Computed values

* α-cristobalite SiO2(101) with 4.9 single silanols per nm², band of the Si-O stretch of OH bonded to Hf and Si (mixed with the torsion of OH bonded to Si; 2 modes per cell) at the reacting site before the step Hf-O-H* + Ti(OMe)4 → Hf-O-Ti(OMe)3* + MeOH (earlier: HfCl4 binds at O-H and loses Cl as HCl, then H2O replaces the grafted group's Cl with OH, releasing HCl (three times)), 1.6 nm² cell: DFT-PBEsol (remark: not checked against measurements) infrared intensity (per cell, field normal to the surface) 43 km/mol